DFT results

Calculations on thermal rhodium ALD on Rh(111) with CpRh(ethylene)2 pulsed first and (CH3)2NNH2 second (doses: 10 Pa for 2 s then 100 Pa for 10 s, with 5 s purges) with a mean-field microkinetic model on r2SCAN+rVV10//rev-vdW-DF2 (worse than guessing on published processes) (remark: this model missed its lab check; the model has no sink for the precursor's carbon, so any that stays limits growth; the slab's lower magnetic state isn't used; no growth of Rh, with solid C favoured; that may be false, as this functional puts deposition too far uphill) yield a net Rh growth per cycle (100 °C) of 0.00 atoms/nm², a net Rh growth per cycle (200 °C) of 0.00 atoms/nm², a net Rh growth per cycle (300 °C) of 0.00 atoms/nm² and a net Rh growth per cycle (400 °C) of 0.0050 atoms/nm².